hydroxylated monoclinic HfO$_2$($\bar{1}$11) with 2.3×10¹⁴ cm⁻² terminal and 2.3×10¹⁴ cm⁻² bridging OH groups, reaction Co(CO)3(NO) → Co(CO)2(NO)* + CO (neutral ligand's displacement), 1.31 nm² surface cell by r²SCAN+rVV10 => TS distance between the Co and O atoms that become bonded 2.10 Å, TS bond length of the Co–C bond that is cleaved 2.50 Å, ν$_i$(TS), lower bound 127 cm^-1